DFT results

* AlB3N4, sheet: r2SCAN+D4 IP 5.8 eV